DFT results

[ωB97X-D3(BJ)] product complex of the gas-phase ligand exchange MgCp2 + AlCl3 → MgCpCl + AlCpCl2, total electron spin 0: d(Mg–C) for the bond broken by the reaction = 4.91 Å, magnesium-carbon bond order from Mayer analysis for the bond that the reaction breaks = 0.00, d(Al–Cl) for the bond broken by the reaction = 2.25 Å, aluminum-chlorine bond order from Mayer analysis for the bond that the reaction breaks = 0.75, Mg–Cl distance (bond formed in the reaction) = 2.48 Å, Mayer bond index of the Mg-Cl bond that the reaction creates = 0.38